Calculated properties

| Formula | Symmetry | System | expt. | Method | Remark | Calculated E_gap [eV] |
|---|---|---|---|---|---|---|
| otavite (cadmium carbonate) | R-3c | at a pressure of 3 GPa | - | M08-HX | - | 8.25 |
| La₂SnSi₃Sb₂ | Fmmm | - | - | HSE06 | - | 0.00 |
| ruthenium sesquisilicide (Ru₂Si₃) | P-3m1 | - | Ru2Si3 (Pbcn): band gap 1.1 eV (300 K) | r2SCAN | - | 0.00 |
| WSTe | R3m | -1% biaxial strain in the (0001) plane | - | LDA | - | 0.62 |
| ZnHg₃S₂Te₂ | R3m | - | - | HSE06 | - | 0.00 |
| Sb₂SiO₅ | Cmc2₁ | - | - | CAM-B3LYP | - | 6.76 |
| intermetallic MnLi₅ | Cmmm | - | - | HSE06 | not the ground state; doubtful: it relaxed to a cell whose proportions differ from the given one's by over 8% | 0.00 |
| ZnHgSSe | Cc | - | - | r2SCANh | - | 1.23 |
| intermetallic W₂IrRu | I4/mmm | - | - | PBEsol | - | 0.00 |
| intermetallic Al₅Sn | Cmmm | in the unit cell of Al₅Ge | - | HSE06 | - | 0.00 |
| Ti₆BSi₂ | P-62m | - | - | OFR2 | - | 0.00 |
| Al₂TeSe₄ | I4/m | (001) biaxial strain, ε = -1% | - | PBEsol | - | 1.40 |
| W2SO5 | P4mm | - | - | HSE06 | - | 1.64 |
| InAlB2N4 | Pmm2 | - | - | r2SCAN+SOC | - | 2.60 |
| Ca₄S₃Se | P4/mmm | at a pressure of 0.5 GPa | - | HSE06 | - | 3.22 |
| intermetallic Pt₂NiCuAl₂ | R3m | under +6.75% shear between [1-100] and [11-20] | - | HSE06 | - | 0.00 |